Computed values

Task: estimate the HSE06 result for a Cl dopant on an O site in cuprite cuprous oxide (remark: this charge state isn't settled).
Answer: d_min(Cl–Cu), q = +1 2.12 angstrom, off-center distance of the Cl dopant, charge state +1 0.01 angstrom, d_min(Cl–Cu), q = 0 2.24 angstrom, off-center distance of the Cl dopant, charge state 0 1.55 angstrom, d_min(Cl–Cu), q = -1 2.28 angstrom and off-center distance of the Cl dopant, charge state -1 1.73 angstrom